B1 MgO with 1 substitutional Be on the Mg sublattice per 16-formula-unit supercell (coherent (111) epitaxy on NbN, no misfit relaxation, film symmetry Cm) was studied in r²SCAN+rVV10 (remark: not checked against measurements), where its effective CN of Be atoms equals 3, its maximum atomic displacement of Be relative to its ideal position equals 0.85 Å and its maximum atomic displacement of O relative to its ideal position equals 0.20 Å.

Within r²SCAN+rVV10, a (111) rs-MgO/rs-BeO SL (4/2 cation-layer sequence, zero stress, sp. gr. P1) (remark: not checked against measurements; the rock-salt cell is partly reconstructed; functionals give different space groups) is found to have an effective CN of Be atoms of 3.6, a maximum atomic displacement of Be relative to its ideal position of 1.18 Å and a maximum atomic displacement of O relative to its ideal position of 0.89 Å.

Be-doped tetragonal (P42/nmc) HfO₂ with Be on 3.12% of cation sites and compensating vacancies on 1.56% of O sites (epitaxially strained to the (111) plane of the polar phase at +2% biaxial strain, in its own lowest-energy orientation, single Hf₃₁BeO₆₃ SQS) was studied in r²SCAN+rVV10 (remark: the tetragonal cell is distorted, and is tetragonal only on average), where its average effective coordination number of Be equals 3.9, its average bond distance of Be to its bonded neighbors equals 1.654 Å, its average effective coordination number of Hf equals 6.5, its average bond distance of Hf to its bonded neighbors equals 2.130 Å, its average effective coordination number of O equals 3.2 and its average bond distance of O to its bonded neighbors equals 2.109 Å.